DFT results

| formula | case | method | imaginary frequency magnitude [cm^-1] | In–Si bond length (additional bond between the reactants) [Å] | In-Si MBO (additional reactant–reactant bond) | Hirshfeld charge of the first reactant fragment [e] |
|---|---|---|---|---|---|---|
| gas-phase ligand-exchange TS for InH2F + SiH4 → InH3 + SiH3F | singlet path | ωB97X-D3(BJ) | 287 | 3.00 | 0.18 | 0.07 |